Calculated properties

PBEsol+D3(BJ) predicts that GeSiO4 (space group C2) (C2 order with 38% unlike pairs) (remark: doubtful: it includes the strain energy of another functional's geometry) has a total energy with respect to the C2 configuration with 75% unlike-atom pairs of -7.518 meV per atom.